Simulation summary

M06-SX gives Ta2CO (P4/mmm) (remark: doubtful: it includes the strain energy of another functional's geometry) an energy of mixing from TaC and TaO in the Fm-3m structure of -79.43 meV/atom.